Simulation summary

crystal & theory & remark & result \\
\hline
isolated W adatom on Al(111) under 1.5% biaxial tensile strain & transition-state theory on RPBE & not checked against measurements; the prefactor is assumed, and may be tenfold off; only a scale, as the barrier is under 3 kT & adatom-surface atom exchange rate per path at 250 °C 1e+12 s⁻¹; adatom-surface atom exchange rate per path at 400 °C 2.2e+12 s⁻¹ \\
vanadium adatom on palladium (100) & transition-state theory on PBEsol & the same calculation in r2SCAN+rVV10 missed its lab check on barriers; the adatom is metastable, as it's lower once it enters or rearranges the surface; the prefactor is assumed, and may be tenfold off & adatom-surface atom exchange rate per path at 25 °C 2e+09 s⁻¹; adatom-surface atom exchange rate per path at 100 °C 1e+10 s⁻¹; adatom-surface atom exchange rate per path at 250 °C 6.5e+10 s⁻¹; adatom-surface atom exchange rate per path at 400 °C 1.8e+11 s⁻¹ \\
a single W adatom on Ag(110) & transition-state theory on r2SCAN+rVV10 & this method missed its lab check on barriers; the adatom is metastable, as it's lower once it enters or rearranges the surface; the prefactor is assumed, and may be tenfold off & adatom-surface atom exchange rate per path at 25 °C 2.7e+10 s⁻¹; adatom-surface atom exchange rate per path at 100 °C 6.6e+10 s⁻¹ \\
single Co adatom on a 1-ML pseudomorphic Ru overlayer on Ta(110) & transition-state theory on PBEsol & not checked against measurements; it's partly embedded in the top layer; functionals disagree on its spin; the clean slab's structure differs between functionals; the added element's arrangement is assumed; the prefactor is assumed, and may be tenfold off & adatom-surface atom exchange rate per path at 25 °C 120 s⁻¹; adatom-surface atom exchange rate per path at 100 °C 21000 s⁻¹; adatom-surface atom exchange rate per path at 250 °C 8.5e+06 s⁻¹; adatom-surface atom exchange rate per path at 400 °C 2.5e+08 s⁻¹ \\